DFT results

compound, symmetry, system, functional, formation energy [eV]
Bi2O2(SO4), C2/c, "neutral Bi vacancy, Bi-rich", DFT (r2SCAN), 6.21